We ran r2SCAN with independent particles and HSEsol's gap, at long wavelengths on Ge15Si3Se28S8 (P222, No. 16) (gap: own, wavelength: 589, thickness: 500) and found that its static refractive index in the independent-particle approximation is 2.04 and its zero-frequency birefringence at the independent-particle level is 0.134.
When 3C-SiC (F-43m, No. 216) (gap: HSE06, wavelength: 589, thickness: 500) is calculated with r2SCAN with independent particles and HSE06's gap, at long wavelengths, the static refractive index in the independent-particle approximation is 2.47 and the zero-frequency birefringence at the independent-particle level is 0.000. Experimentally, it has a refractive index of 2.65 (cubic, at 589 nm). Experimentally, SiC (hexagonal (synthetic moissanite), P63mc) has a size of the birefringence of 0.043 (single crystal, at 589 nm).
When MnFe2TiO6 (R3, No. 146) (gap: HSE06, wavelength: 589, thickness: 30) is calculated with r2SCAN+U with independent particles and HSE06's gap, at long wavelengths, the static refractive index in the independent-particle approximation is 2.47 and the zero-frequency birefringence at the independent-particle level is 0.095.
We ran r2SCAN with independent particles and G0W0's gap, at long wavelengths on ZrNbO3N (P21/c) (gap: G0W0, wavelength: 589, thickness: 500) and found that its static refractive index in the independent-particle approximation is 2.53 and its zero-frequency birefringence at the independent-particle level is 0.144.